1. surface-hydroxylated bixbyite-structured Y2O3(111) bearing 3.1 bridge-bonded OH per nm², surface O atom (bonded to 3 Y, and to Hf of the adsorbate; 0.5 Å below the adsorbate-free surface's top heavy atom) beside the adsorbed product of the step O-H* + HfCl4 → O-HfCl3* + HCl, surface concentration Γ = 0.52 nm⁻²: r2SCAN on r2SCAN+rVV10 geometries (remark: the product may have lower forms) net Bader charge of the oxygen atom in the ground state -1.34 e, QTAIM charge of O in the presence of the core hole, including the hole's charge -0.81 e
2. dissociative ionization of gaseous AlCl2(OCH2CF3) by electron impact to give AlCl2, rearranged OCH2CF3⁺ and 2 outgoing electrons: B2GP-PLYP-D3(BJ)//ωB97X-D3(BJ) (remark: not checked against measurements) thermochemical onset at 0 K 12.84 eV
3. gas-phase dissociation Zn(dmae) → Zn + dmae, dmae: 2-dimethylaminoethoxo: ωB97M-V//ωB97X-D3(BJ) (remark: not checked against measurements) bond dissociation energy (BDE) at 0 K 1.61 eV
4. bare Mo(110), F atom (in F4W; bonded to W, and to Mo of the surface; one of 3 alike) of the adsorbed product of the step WF5* → WF4* + F* (earlier: WF6 dissociates at its bond to F), coverage 0.89 per nm²: r2SCAN ΔSCF on r2SCAN+rVV10 geometries (remark: not checked against measurements; the product may have lower forms) F 1s binding energy plus the adsorbate-free surface's work function minus the 1s binding energy of F bonded to W in gaseous WF6 -3.92 eV, initial-state F 1s chemical shift referenced to W-bonded F in the free WF6 molecule, after adding the surface's pre-adsorption work function -0.99 eV, F 1s final-state shift (screening part only) vs. W-bonded F in WF6(g), after adding the adsorbate-free surface work function -2.93 eV
5. an isolated pair of neutral Al and Sn atoms, lowest electronic state found, classical scattering by the repulsive part of the potential, by centre-of-mass energy: scalar-relativistic Hartree-Fock (remark: not checked against measurements; the basis may hold a barely bound electron too tightly) transport cross-section σtr at E = 3000 eV 0.559 Å²
6. the gas-phase ligand exchange TiF4 + Al(CH3)3 → Ti(CH3)F3 + Al(CH3)2F: ωB97M-V//ωB97X-D3(BJ) (remark: not checked against measurements) TS enthalpy at 298 K relative to separated reactants (singlet pathway, step 2 of 2) -48.7 kJ/mol
7. (Zn, Sb) co-doped rutile TiO2 with 1 Zn and 2 Sb on Ti sites in 8 formula units, lowest-energy configuration found, zero stress, space group Imm2, ideal rutile axes a ≤ b: DFT (LDA) (remark: not checked against measurements) lattice parameter a 4.590 Å, lattice constant b 4.590 Å, c 2.995 Å, formula unit volume Vfu 31.56 Å3, greatest deviation of any interaxial angle from 90° 0.2 °
8. the aqueous cleavage of the Ga-P bond of GaCl2(H2O)-PH2 (a cluster model of GaP) by H3PO4, 3 further explicit waters, etchant at 1 mol/L, a path on which the metal first binds the new group: ωB97M-V/C-PCM//B3LYP-D4 (remark: this method missed its lab check; the metal has fewer neighbors than in many solids, so may react far more easily than its film; the metal may hold too few waters; ωB97M-V's barriers on metals are below measured ones) ΔG‡ at 25 °C (maximum rise in G from the reactants or any prior minimum) 54.1 kJ/mol, base-10 logarithm of the per-bond Eyring rate in s⁻¹ at 25 °C and an etchant concentration of 1 mol L⁻¹ 3.3
9. Ru [No. 194], freestanding 0.64-nm-thick (0001)-oriented thin film, 3-atomic-layer slab, ordered Cl adsorption on the top side at a coverage of 7.9 × 10¹⁴ atoms/cm²: PBEsol on rescaled r2SCAN geometries DOS at EF per conductor atom 0.820 states/(eV atom)
10. •Ge≡Ge3 defect near the GeO2/Ge(001) interface, 1.5 Å into the Ge from interface 2, total charge 0, reaction: Ge-H → H in one of that atom's back bonds: DFT (r2SCAN) (remark: one path at one site in one model; only H's modes are counted; not checked against measurements) ZPE correction to the forward barrier (H) -0.060 eV, zero-point energy of the transition state minus that of the reactant state, with deuterium -0.043 eV, ΔZPE of the reverse barrier with hydrogen -0.021 eV, zero-point energy correction to the reverse barrier for deuterium -0.015 eV, zero-point energy correction to the reaction energy, with hydrogen -0.040 eV, ΔE_ZPE (reaction, D) -0.028 eV
11. dissociation of adsorbed CH3CH(CH3)NH into adsorbed CH3CH(CH3)N and H on the Ni/Si-terminated NiSi(111) surface: optB88-vdW//rev-vdW-DF2 (remark: not checked against measurements) ΔEr (each adsorbed species calculated separately) -0.36 eV
12. gas-phase dissociative ionization e⁻ + Si(NMe2)3(OMe) → Si(NMe2)2(OMe)⁺ + NMe2 + 2 e⁻: ωB97M-V//ωB97X-D3(BJ) (remark: not checked against measurements) thermochemical onset at 0 K 9.55 eV
13. OH-terminated amorphous HfO2 (6.7 OH nm⁻²), reaction O-H* + Hf(NEtMe)4 → O-Hf(NEtMe)3* + HNEtMe (Hf(NEtMe)4 = tetrakis(ethylmethylamido)hafnium) at a full inhibitor layer of acetylacetone (enol) (bound by Hacac + OH* → C5H7O2* + H2O; 3.3 per nm²), 1.19 nm² surface unit cell: rev-vdW-DF2//r2SCAN+rVV10 (remark: not checked against measurements; a surface atom is drawn up, over an unknown barrier; one patch of a glass that a learned potential made) adsorbed-product state energy with respect to the isolated reactants 0.62 eV, reaction energy from the separated reactants to the separated products 0.74 eV
14. gaseous Al(NMe2)2⁻, singlet, anion of: bis(dimethylamido)aluminium: ωB97X-D3(BJ) Hirshfeld charge q(Al) -0.12 e, Hirshfeld charge per dimethylamido ligand -0.44 e
15. bare Si0.5Ge0.5(100), with buckled dimers (p(2×2)) versus amorphous SiO2 with 4.1 OH per nm², initial uptake of PH3 with no inhibitor, precursor at 10 Pa: transition-state theory on HSE06-D3(BJ)//r2SCAN+rVV10 (no better than guessing on published processes) (remark: r2SCAN+rVV10 missed its lab check on sticking probabilities; first steps on ideal surfaces, not a film's selectivity; one patch of a glass that a learned potential made; the limits are for a further step that takes 1 s or no time; the slab has a lower form; this approach missed its lab check on selectivity; uptake on bare SiGe may be too low) lower-bound Δlog₁₀(uptake rate) at 400 °C (bare SiGe minus SiO2) 13.5, lower-bound Δlog₁₀(uptake rate) at 500 °C (bare SiGe minus SiO2) 10.1, lower-bound Δlog₁₀(uptake rate) at 600 °C (bare SiGe minus SiO2) 7.5, upper limit of log10 uptake-rate selectivity for bare SiGe over SiO2 at 400 °C 21.0, upper limit of log10 uptake-rate selectivity for bare SiGe over SiO2 at 500 °C 19.8, upper limit of log10 uptake-rate selectivity for bare SiGe over SiO2 at 600 °C 17.9
16. t-phase ZrO2 (space group P42/nmc) with 6.25 cation% Al and 6.25 cation% Ta, fully relaxed, single Zr28Al2Ta2O64 SQS: r2SCAN+rVV10 (remark: the tetragonal cell is distorted, and is tetragonal only on average; the cell is held, and may deform if free) effective frequency of the polar lattice vibrations 203 cm⁻¹
17. sinoite (Si2ON2), Mn(i), dopant-favourable growth limit, μ_Mn − μ_Mn(elemental) = -0.2 eV: r2SCAN with HSE06 band edges (remark: a lower state may be missing; not checked against measurements) formation energy in the +1 charge state with the Fermi level at the valence band maximum -0.21 eV, formation energy in the 0 charge state with the Fermi level at the valence band maximum 4.76 eV, formation energy in the -1 charge state with the Fermi level at the valence band maximum 9.18 eV, formation energy in the -2 charge state with the Fermi level at the valence band maximum 15.19 eV
18. a-SiCN:H with 39 at.% H (modeled as Si36N22C28H54), reaction Si-N + CH3OH → Si-OCH3 + H-N of one molecule with one Si-N bond, one scissile bond of 1.79 Å chosen for a low-energy product, 4 N around the attacked Si, 3 Si around the leaving N at 112° and 127° to the scissile bond: r2SCAN+rVV10 (remark: this method missed its lab check on reaction energies; the glass is a bond-switching model) ΔEr with respect to the isolated gas molecule and the empty glass host (exothermic if < 0) -1.91 eV
19. wurtzite GaN [No. 186], (F(i) + F(i)) complex, lowest-energy structure taken separately for each charge: hybrid DFT (HSE06) (remark: not checked against measurements) formation energy change ΔE_form at the VBM for defect charge -2 and a -1.5% hydrostatic change in cell volume 332 meV, formation energy change ΔE_form at the VBM for defect charge -2 and a +1.5% hydrostatic change in cell volume -322 meV, change in defect formation energy at -2% biaxial strain in the (001) plane for charge state -2, with the Fermi level at the VBM 316 meV, change in defect formation energy at +2% biaxial strain in the (001) plane for charge state -2, with the Fermi level at the VBM -614 meV, ΔE_form (-1% strain, uniaxial stress ∥ [100], q = -2, EF at VBM, most stable orientation) -32 meV, ΔE_form (+1% strain, uniaxial stress ∥ [100], q = -2, EF at VBM, most stable orientation) -137 meV
20. 180° wall between polar domains on the (10-10) plane of wurtzite Ga0.815Sc0.185N, IDB* boundary (zigzag), random-alloy model with 216 sites, one configuration only: r2SCAN+rVV10 average bond length of Ga in the domain interior 1.953 Å, average bond length of Sc in the domain interior 2.071 Å, mean bond length dav of Ga in the domain-wall layer 1.948 Å, mean bond length dav of Sc in the domain-wall layer 2.073 Å
21. bare W(110), Ru atom (bonded to 6 C, and to 3 W of the surface) of intact adsorbed Ru(EtCp)2, coverage 0.88 per nm²: PBEsol ΔSCF on r2SCAN+rVV10 geometries (remark: not checked against measurements; partly dissociated, with a bond stretched by over 18%; less sure for a transition metal in a compound) core-level Ru 3d5/2 binding-energy shift (relative to Ru bonded to 10 C in gaseous Ru(EtCp)2, after adding the adsorbate-free surface's work function) -0.78 eV
22. α-quartz SiO2, (N(O) + H(i)) complex, in the q = 0 charge state: DFT (r2SCAN) (remark: such values missed their lab check) initial-state O 1s core-level binding-energy shift relative to the perfect crystal (single atom 3.1 Å from the defect center, lower value of the 2 inequivalent sites at that distance) -0.11 eV, initial-state O 1s core-level binding energy shift relative to the pristine crystal for an atom 3.1 Å from the defect center (higher value of 2 inequivalent site types at that distance) -0.02 eV, O 1s ΔBE (initial state, defective minus perfect crystal, 2-atom average at 3.2 Å from the defect center) 0.03 eV
23. silylation channel of the gas-phase IrCl(CO)3 + SiH4 reaction leading to Ir(SiH3)(CO)3 + HCl: ωB97X-D3(BJ) d(Ir–Si) of the new bond in the first product 2.44 Å, Mayer bond index for the Ir-Si bond formed in the first product 0.73, net atomic charge of Ir in the first product by Hirshfeld partitioning -0.10 e, interatomic distance R(H-Cl) of the newly created bond in the second product 1.28 Å, MBO(H–Cl) for the new bond in the second product 0.99
24. amorphous Ga-Zn oxide (Ga:Zn = 1:2), O atom (bonded to 2 Ga and 1 Zn; 3.45 Å from the defect) at an O vacancy (charge 0; the missing O was bonded to 1 Ga and 2 Zn; nearest metals Ga at 1.5 Å, Zn at 1.6 Å, Zn at 2.0 Å, Ga at 3.1 Å and Zn at 3.6 Å): HSE06 on r2SCAN geometries (remark: such values missed their lab check; a learned potential made the glass; the sign means little, as η is near 1) oxygen-17 quadrupolar coupling C_Q 4.70 MHz